Calculated properties

Crystal & Space group & Case & Functional & Remark & Result \\
\hline
Si-I & - & pair made of an interstitial H atom and substitutional Ge, charge 0, spin 1/2, about C3v symmetry, nucleus: Si with 4 Si at 2.34 to 2.36 Å, 5.66 Å from the atom with the most spin, mean of 3 alike & HSE06 hybrid DFT & this charge is never the stable one; probably depends on the cell's size & atomic spin population (Voronoi partitioning) 0.013 electrons; local s-channel spin population (PAW-sphere projection) 0.003 electrons; atomic p spin population ρ$_{p}$ (PAW sphere) 0.003 electrons \\
alpha-quartz O$_{2}$Si & - & Pb-for-Si substitution, charge +1, spin 1/2, about C1 symmetry, nucleus: Pb with 4 O at 1.97 to 2.21 Å, part of the defect, 2.21 Å from the atom with the most spin & DD-PBE0 on HSE06 geometries & HSE06, which gave the structure, may spread the hole too far & atomic spin population (Voronoi partitioning) -0.005 electrons \\
monoclinic HfO$_{2}$ & P2$_{1}$/c & pair made of an interstitial H atom and a C-for-O substitution, charge 0, spin 1/2, on the O site with 3 Hf at a mean 2.08 Å, about C1 symmetry, nucleus: Hf with 6 O at 2.08 to 2.21 Å, 1 C at 2.18 Å and 1 H at 2.24 Å, 2.18 Å from the atom with the most spin & HSE06 hybrid DFT & this charge is never the stable one & atomic spin population (Voronoi partitioning) 0.015 electrons; local s-channel spin population (PAW-sphere projection) 0.001 electrons; atomic p spin population ρ$_{p}$ (PAW sphere) 0.002 electrons; atomic d spin population ρ$_{d}$ (PAW sphere) 0.007 electrons \\
4H-CSi & - & pair made of a C vacancy defect and a P-for-C substitution, 4H polytype, charge +2, spin 1/2, on the quasi-cubic site of C and the quasi-cubic site of C, about C1 symmetry, nucleus: Si with 2 C at 1.87 Å, 1 P at 2.21 Å and 1 Si at 2.63 Å, 3.23 Å from the atom with the most spin & PBEsol on HSE06 geometries & - & atomic spin population (Voronoi partitioning) 0.127 electrons \\
β-Si3N4 & P63/m & N on Si's site, charge 0, spin 1/2, about C1 symmetry, nucleus: Si with 4 N at 1.71 to 1.83 Å, 3.0 Å from the atom with the most spin & PBEsol on HSE06 geometries & - & atomic spin population (Voronoi partitioning) 0.009 electrons \\